Computed values

With HSE06 hybrid DFT, we obtain for Co$_{3}$Al$_{4}$ (C2/m) a DOS within ~0.4 eV of E$_{F}$ of 0.464 states/eV per atom.
Calculations on a (100) film of RhPt5 (about 10 Å thick, with Pd for the outermost Pt) with HSE06 hybrid DFT yield a DOS within ~0.2 eV of E$_{F}$ of 1.110 states/eV per atom.
Calculations on In$_\text{Hg}$ in Cu$_{2}$HgGeS$_{3}$Se (Cm) (1 in 4) with DFT (PBEsol) (remark: doubtful) yield a total spin magnetic moment of the cell of 0.088 Bohr magnetons and a largest atomic spin magnetic moment of 0.009 Bohr magnetons.
With CAM-B3LYP, we obtain for Mg2InAl3O8 (C2/m) a computed largest spacing between adjacent energy levels near the Fermi level of 8.695 eV and a computed energy gap between occupied and unoccupied states of 8.695 eV.
Calculations on K$_{2}$Na$_{2}$Zn$_{3}$CdBi$_{2}$Sb$_{2}$ (Cm) with PET-OMat-S (machine-learned potential) yield a volume of 30.8 Å³ per atom.
Calculations on a (11$\bar{2}$0)-oriented SrPtO$_{3}$ surface (R$\bar{3}$) (11.1 Å film) with HSE06 hybrid DFT yield a surface formation energy of 1.10 J/m^2.
With HISS+SOC, we obtain for the (010) surface of SrLaAgSe3 (P21/m) (8.5 Å film) an electron affinity (EA) of 2.91 eV.
Calculations on a (10$\bar{1}$1)-oriented AgCu$_{8}$ surface (R$\bar{3}$) (3.8 Å film) with r2SCAN meta-GGA yield a surface formation energy of 1.81 J/m^2.
Calculations on Te$_\text{Fe}^{0}$ in TiFeTe (F$\bar{4}$3m) (48-atom cell, from the pure elements) with DFT-LDA (remark: doubtful: it includes the strain energy of another functional's geometry) yield a defect formation enthalpy ΔH$_{f}$ of 6.83 eV.
With SOGGA, we obtain for Bi substituting for Ge (next to 1 Ge and 3 Si) in GeSi2 (Amm2) (1 in 12) a computed energy gap between occupied and unoccupied states of 0.000 eV.
With r2SCAN meta-GGA, we obtain for Nb2Ru (P-3m1) a lattice parameter a of 4.527 Å and a lattice constant c of 5.531 Å.
With r2SCAN meta-GGA, we obtain for the (100) surface of Ga2AsSb (P21) (7.6 Å film) an electron affinity (EA) of 4.22 eV.